First-principles data

RbFe2AuCl8 [P-1]; r²SCAN+U+rVV10 shifted to the HSE06 gap; long-wavelength index of refraction 1.85; high-frequency relative permittivity 3.41; refractive index at 589 nm 1.94; long-wavelength birefringence 0.087; Δn at 589 nm 0.105; E_onset (direct absorption, α = 1/μm) 2.75 eV
LiCaInN2 [P21/c]; r²SCAN shifted to the HSE06 gap; long-wavelength index of refraction 2.42; high-frequency relative permittivity 5.84; refractive index at 589 nm 2.73; long-wavelength birefringence 0.146; Δn at 589 nm 0.217; E_onset (direct absorption, α = 1/μm) 2.12 eV
Cs(NH3)2Cl [C2/c]; r²SCAN+rVV10 shifted to the HSE06 gap; long-wavelength index of refraction 1.59; high-frequency relative permittivity 2.52; refractive index at 589 nm 1.60; long-wavelength birefringence 0.006; Δn at 589 nm 0.005; Abbe value 52
MoP2O7 [P21/c]; r²SCAN+U shifted to the HSE06 gap; long-wavelength index of refraction 1.80; high-frequency relative permittivity 3.24; refractive index at 589 nm 2.01; long-wavelength birefringence 0.134; Δn at 589 nm 0.316; E_onset (direct absorption, α = 1/μm) 2.06 eV